- Cu₂O (space group No. 224): GGA-PBEsol bulk modulus 131 GPa [expt.: bulk modulus = 111.96 GPa (Cu2O type, adiabatic, Hill average from single-crystal elastic constants, ultrasonic pulse)]